Q: What does HISS give for F_O in θ-alumina (O site in a shell of 3 Al, mean radius 1.79 Å, charge states +1 and 0 with net moments of 0 μB and 1 μB respectively, the +1 state being metastable) (remark: one charge is never the lowest (negative U); from an extrapolated curve; such barriers missed their lab check, and real ones can be far lower)?
A: The classical capture barrier from the configuration-coordinate curves (electron capture at charge +1) is 0.30 eV, the Marcus capture barrier (electron capture at charge +1) is 0.29 eV and the Marcus capture barrier (hole capture at charge 0) is 1.26 eV.

Q: What does PBE0-D3(BJ) on r2SCAN+rVV10 geometries give for one triplet O2 molecule in a-TiO₂ (energetically preferred site in one glass model, centered 1.81 Å from the nearest atom of the unperturbed network, closest approach O–O at 2.44 Å) (remark: not checked against measurements; a learned potential made the glass; bonds of the glass change; the search can miss sites where the gas takes an electron or reacts)?
A: The solution energy (from the free gas, negative if bound) is 0.69 eV.

Q: What does ωB97X-D3(BJ) give for the transition state of the gas-phase ligand exchange Zr(N(CH3)2)4 + Si2H6 → ZrH(N(CH3)2)3 + CH3N(CH3)SiH2SiH3 (S = 0 pathway)?
A: The Si-N distance (forming bond) is 1.96 Å and the Si-N Mayer bond order (forming bond) is 0.64.

Task: estimate the LAK with a full core hole on r2SCAN geometries result for an O atom (of a hydroxyl; neighbours Zn at 1.99 Å (which has 4 O), Zn at 2.04 Å (4 O), Zn at 2.16 Å (5 O); H at 1.024 Å; 1.02 Å from the defect) at interstitial H (charge +1; as a hydroxyl; nearest metals Zn at 2.2 Å, Zn at 2.4 Å, Zn at 2.5 Å, Zn at 2.6 Å and Zn at 3.0 Å) in amorphous oxide of In and Zn in the atomic ratio 1:5 (1 eV smearing, energy calibration from the experimental ZnO peak position) (remark: not checked against measurements; a learned potential made the glass; includes a lasting rearrangement of the glass).
Answer: peak cross-section of the O K-edge absorption (1st of 2 peaks) 1.05 Mb and peak cross-section of the O K-edge absorption (2nd of 2 peaks) 1.03 Mb

Task: estimate the binary-encounter-Bethe (BEB) theory on G0W0 levels//ωB97X-D3(BJ) result for gaseous BEt3 (name: triethylborane) (remark: this method missed its lab check).
Answer: peak total electron-impact ionization cross section 20.6 Å²

Q: What does HSE06 hybrid DFT give for vanadium at the silicon position paired with arsenic at the silicon position in 4H-silicon carbide (space group P6₃mc) (4H polytype, charge +1, spin 1/2, on the hexagonal site of Si and the quasi-cubic site of Si, about Cs symmetry, nucleus: C with 3 Si at 1.87 Å and 1 V at 1.97 Å, 1.97 Å from the atom with the most spin)?
A: The principal ¹³C hyperfine value (smallest in size) is -14.1 MHz, the principal ¹³C hyperfine value (middle in size) is -18.8 MHz, the principal ¹³C hyperfine value (largest in size) is -19.5 MHz and the core-polarization part of the isotropic ¹³C hyperfine coupling is 2.88 MHz.

Task: estimate the HSE06 hybrid DFT result for the Si_Ge–Si_Ge complex in Ge (germanium) (at the measured lattice, charge 0, D3d symmetry, local vibrational mode: the 2nd highest of 3, shared by the defect's Si and Si, 2-fold degenerate).
Answer: harmonic wavenumber (64-site cell, one k-point) 388 cm-1

Task: estimate the optB86b-vdW result for a bilayer of SnSSe (S-Sn-Se from the bottom) on GaSe sliding from AbbA BcA to AbbA CaB stacking (sites lettered from the bottom, anions in capitals, strained to a common lattice) (remark: not checked against measurements).
Answer: lattice constant 3.762 Å, change in the electrostatic potential step (vacuum above minus below) 101.1 mV and switchable 2D polarization (half the magnitude of the change in the vertical dipole per area) 0.448 pC/m

Task: estimate the TASK result for a Se vacancy plus one F atom near the interface of amorphous Al₂O₃ on monolayer WSe₂ (1L-WSe₂ side of interface 1, defect-interface separation 1.6 Å) (remark: one site in one model; shallow levels aren't counted; includes a wider rearrangement of the stack).
Answer: stable charge with the Fermi level at the VBM of monolayer WSe2 1 e and stable charge with the Fermi level at the CBM of monolayer WSe2 -2 e

Q: What does r2SCAN ΔSCF on r2SCAN+rVV10 geometries give for a Ti atom (in Cl3Ti; bonded to 3 Cl, and to 3 Au of the surface) of the adsorbed product of the step TiCl4 → TiCl3* + Cl* on bare Au(111) slab (adsorbate coverage of 0.86 per nm²) (remark: not checked against measurements; the real surface's full reconstruction is left out; the product may have lower forms; less sure for a transition metal in a compound)?
A: The core-level Ti 2p3/2 binding-energy shift (relative to Ti bonded to 4 Cl in gaseous TiCl4, after adding the adsorbate-free surface's work function) is -4.13 eV, the initial-state part of the Ti 2p3/2 shift (relative to Ti bonded to 4 Cl in gaseous TiCl4, after adding the adsorbate-free surface's work function) is -0.44 eV and the final-state (screening) part of the Ti 2p3/2 shift (relative to Ti bonded to 4 Cl in gaseous TiCl4, after adding the adsorbate-free surface's work function) is -3.69 eV.

Task: estimate the HSE06 on r2SCAN geometries result for rhenium on the silicon site at the undissociated 60° dislocation in cubic Si (silicon) (space group Fd3̄m) (Burgers vector 1/2⟨110⟩, line along ⟨110⟩, glide plane (111), core structure: glide set, with a 5/7 ring and its core atoms paired along the line, one defect per 15.4 Å of line) (remark: the same calculation in r2SCAN missed its lab check).
Answer: binding energy to the dislocation (positive if they attract, charge -1) 1.17 eV and binding energy to the dislocation (positive if they attract, charge 0) 1.16 eV

Task: estimate the r2SCAN meta-GGA result for Ru2Al3 (space group I4/mmm) (Os2Al3-type structure, in shear on (010) along [100], other stresses relaxed).
Answer: lowest phonon frequency (over a small supercell's wavevectors without the translations, negative if imaginary, at 17.5% shear strain) 2.42 THz and lowest phonon frequency (over a small supercell's wavevectors without the translations, negative if imaginary, at 21% shear strain) 1.47 THz

Q: What does PBE0-D3(BJ)/SMD//B3LYP-D4 with 12 explicit outer waters give for the aqueous equilibrium [Co(HSO4)(H2O)5]²⁺ ⇌ [Co(SO4)(H2O)5]⁺ + H⁺ (ligand, in any protonation state: sulfate) (remark: the same calculation in ωB97M-V/SMD missed its lab check; the method's mean absolute error on like measurements is 2.2 log units)?
A: The pKa at 25 °C is -8.1.

Task: estimate the LAK on r2SCAN geometries result for an O atom (bonded to 1 Ga and 3 Zn; 3.06 Å from the defect) at an O vacancy with one H 2.7 Å away (charge -1; as H on metal; the missing O was bonded to 1 In, 1 Ga and 1 Zn; the metals nearest to the vacant site are Ga at 1.6 Å, Zn at 1.7 Å, In at 2.3 Å, Zn at 3.2 Å and Zn at 3.7 Å) in amorphous In-Ga-Zn oxide (In:Ga:Zn = 5:1:6) (remark: such values missed their lab check; a learned potential made the glass; it may ionize in a larger cell; metals trap two of the electrons, and in HSE06 such forms are almost never as stable as charge +1).
Answer: quadrupole coupling C_Q of ¹⁷O -1.73 MHz

Task: estimate the HISS result for P on Si's site in ZrSiO4 (space group I41/amd) (net spin 1 μB at charge 0 and 0 μB at charge -1, in a metastable form at charge 0) (remark: one charge is never the lowest (negative U); it has rearranged away from the named sites; this method missed its lab check).
Answer: transition level above valence band (0/-1) 5.34 eV and transition level below conduction band (0/-1) 2.07 eV

Task: estimate the RPBE//rev-vdW-DF2 result for the reaction 1/2 [RhCl(CO)2]2(g) + 1/2 chd(g) → Rh(s) + 1/2 C6H6(g) + 2 CO(g) + HCl(g) (chd: 1,3-cyclohexadiene) (remark: this method missed its lab check, putting depositions too far uphill).
Answer: reaction free energy with each gas at 1 bar (200 °C) -0.26 eV

Q: What does r2SCAN meta-GGA give for an O atom (bonded to 2 In and 2 Zn; 2.69 Å from the defect) at interstitial H (charge -1; as H on metal; nearest metals Zn at 1.7 Å, In at 2.0 Å, Zn at 2.8 Å, In at 3.3 Å and Zn at 3.4 Å) in amorphous In-Ga-Zn oxide (In:Ga:Zn = 1:1:4) (remark: such values missed their lab check; a learned potential made the glass; usually not the lowest form at this charge)?
A: The quadrupole coupling C_Q of ¹⁷O is 3.05 MHz and the field-gradient asymmetry η is 0.83.

Q: What does RPBE//r2SCAN+rVV10 give for the etch step *GaF2 + F2(g) → *GaF2-F + F (on 1 P), where F is shared with Ga (F2 splitting its F-F bond; once the site has reacted with 2 F2) on unpassivated GaP(110) surface (A_cell = 1.25 nm²) (remark: not checked against measurements; a barrierless path may exist; a higher saddle may lie on the way; a lower path may exist; a surface atom is also pulled from its site; the molecule first splits at other atoms; the saddle covers only a later part of the step)?
A: The activation barrier (from the start of the path) is 0.59 eV and the transition-state energy (relative to the separated reactants) is -5.26 eV.

Task: estimate the DFT (PBEsol) result for the band of the O-H stretch of OH bonded to Ga (one mode per cell) at the reacting site after the step O-H* + O-ZnEt* → (O)2Zn* + C2H6 (earlier: ZnEt2 binds at O-H and loses Et as C2H6) on amorphous InGaZnO₄ with 6.9 OH/nm² (1.2 nm² per periodic cell) (remark: one small patch, and a learned potential made the glass; the product may have lower forms).
Answer: mean length of the stretching bonds 0.972 Å

Q: What does r2SCAN+rVV10 give for RuO₄ adsorbed on fluorinated bixbyite Y₂O₃(111) with 3.1 bridging F per nm² (not dissociated, surface concentration 0.52E14 cm-2)?
A: The shortest bond from adsorbate O to surface Y is 2.46 Å, the shortest bond from adsorbate Ru to surface O is 2.22 Å and the largest change in Ru-O bond length on adsorption is 0.038 Å.

Q: What does optB88-vdW//rev-vdW-DF2 give for the reaction Ru(dmpd)2* → Ru(dmpd)* + dmpd* on Ru(10-15) precovered with 5.9 CO per nm² (1.69 nm² cell, dmpd: 2,4-dimethylpentadienyl) (remark: the same calculation in rev-vdW-DF2 missed its lab check on clean surfaces' barriers; a lower path may have been missed; DFT didn't follow the whole path)?
A: The activation barrier from the adsorbed reactant is 0.01 eV.

Task: estimate the r2SCAN+rVV10 result for the band of the antisymmetric Al-O stretch of O bonded to three Al (mixed with the Al-O stretch of O bonded to Al and Mo; the higher in wavenumber of 2 such; one mode per cell) at the reacting site after the step MoO2Cl2 → MoOCl2* + O* on bare aluminum (111) substrate (1.1 nm² per periodic cell) (remark: not checked against measurements; the product may have lower forms).
Answer: infrared intensity (per cell, field normal to the surface) 1.1 km/mol

Q: What does DFT-LDA give for an antiparallel bilayer of CdI2-type ZnI2 sliding from AbC AcB to AbC BaC stacking (sites lettered from the bottom, anions in capitals) (remark: not checked against measurements)?
A: The lattice constant (fixed at the lone layer's) is 3.941 Å, the change in the electrostatic potential step (vacuum above minus below) is -15.6 mV, the switchable 2D polarization (half the magnitude of the change in the vertical dipole per area) is 0.069 pC/m, the sliding barrier is 15.60 meV per unit cell, the sliding barrier per area is 1.160 meV/Å² and the peak interlayer shear stress is 256 MPa.

Q: What does HSE06 hybrid DFT give for W_Hf in HfZrO₄ (HZO) (space group Pc) (polar orthorhombic phase, Hf and Zr in alternate (001) planes, charge -2, spin 1, about C1 symmetry, nucleus: O with 1 Hf at 2.03 Å, 2 Zr at 2.08 to 2.81 Å and 1 W at 2.10 Å, 2.1 Å from the atom with the most spin) (remark: this charge is never the stable one)?
A: The isotropic ¹⁷O hyperfine coupling a is 2.66 MHz, the axial ¹⁷O hyperfine coupling b (A∥ = a + 2b) is 2.50 MHz, the quadrupole coupling eQVzz/h of ¹⁷O is -2.47 MHz, the field-gradient asymmetry η is 0.87, the net spin on the atom (in its Voronoi cell) is 0.070 electrons and the net s spin on the atom (in its PAW sphere) is -0.001 electrons.

Q: What does ωB97M-V/SMD//B3LYP-D4 give for aqueous-phase Si–P bond scission in the cluster model Si(OH)₃–PH₂ of P-doped Si, etchant HF₂⁻ (plus 3 explicit H2O, etchant conc. 1 M, proceeding associatively) (remark: this method missed its lab check)?
A: The gas-phase electronic part of the Gibbs energy barrier at 25 °C is -103.2 kJ/mol, the continuum solvation part of the Gibbs energy barrier at 25 °C is 82.2 kJ/mol, the zero-point part of the Gibbs energy barrier at 25 °C is 14.6 kJ/mol, the thermal enthalpy part of the Gibbs energy barrier at 25 °C is -0.7 kJ/mol and the entropic (-TΔS) part of the Gibbs energy barrier at 25 °C is 52.6 kJ/mol.

Q: What does HSE06 on r2SCAN geometries give for F-43m InP with [Sc_In] = 1.2×10²¹ cm⁻³ (6.25% of In sites) (regular array of uncharged dopant atoms, r2SCAN+rVV10-optimized cell of the undoped host, spin-orbit effects omitted) (remark: not checked against measurements)?
A: The mean energy of the second-lowest Sc d level in the conduction band (above the valence band edge) is 4.31 eV, the bottom of the second-lowest Sc d level in the conduction band (above the valence band edge) is 4.27 eV, the top of the second-lowest Sc d level in the conduction band (above the valence band edge) is 4.36 eV, the filling of the second-lowest Sc d level in the conduction band is 0.0 % and the share on Sc of the second-lowest Sc d level in the conduction band is 41 %.

Q: What does r2SCAN+rVV10 give for the band of the umbrella of CH3 bonded to three Mo (mixed with the antisymmetric deformation of CH3 bonded to three Mo; one mode per cell) at the reacting site after the step NMe2* → NMe* + CH3* (earlier: NMe2 is adsorbed alone) on bare molybdenum (110) substrate (1.1 nm² per periodic cell) (remark: not checked against measurements; the product may have lower forms)?
A: The infrared intensity (per cell, field normal to the surface) is 17 km/mol.

Task: estimate the optB88-vdW//rev-vdW-DF2 result for CH₃CH₂CH₂(ads) → CH₃CH₂CH(ads) + H(ads) on the Ir(100) surface (remark: not checked against measurements).
Answer: reaction energy (each species adsorbed separately) -0.44 eV

Q: What does ωB97X-D3(BJ) give for gaseous TaH2(CH3O)3?
A: The dipole moment is 1.47 D.

Task: estimate the LAK on r2SCAN geometries result for an O atom (bonded to 1 In and 2 Ga at 1.83 to 2.06 Å) in amorphous indium gallium zinc oxide with an atomic ratio of In:Ga:Zn = 2:3:1 (undefected host, quenched structure no. 3) (remark: such values missed their lab check; a learned potential made the glass).
Answer: quadrupole coupling C_Q of ¹⁷O 4.92 MHz

Q: What does r2SCAN + harmonic transition-state theory give for Fᵢ migration in hexagonal Al1 C1 Ta2 (space group P6₃/mmc) (direction of minimum diffusion coefficient: [001]) (remark: not checked against measurements; one saddle of the network is mostly a move of host atoms, with an assumed prefactor)?
A: The log10 of the diffusivity in m²/s (100 °C) is -115.9, the log10 of the diffusivity in m²/s (400 °C) is -66.8, the log10 of the diffusivity in m²/s (800 °C) is -44.1, the activation energy of diffusion (Arrhenius slope at 400 °C) is 8.16 eV and the log10 of the diffusion prefactor D0 in m²/s (400 °C) is -5.8.

Q: What does HSE06 on r2SCAN geometries give for an O atom (bonded to 2 In and 1 Zn; 3.10 Å from the defect) at two interstitial H from a split H2 (charge 0; as one H on metal and a hydroxyl; the metals nearest to either H are Zn at 1.8 Å, In at 2.0 Å, Zn at 2.5 Å, In at 2.6 Å and In at 2.6 Å) in amorphous oxide of In and Zn in the atomic ratio 2:1 (remark: such values missed their lab check; a learned potential made the glass)?
A: The quadrupole coupling C_Q of ¹⁷O is 5.32 MHz.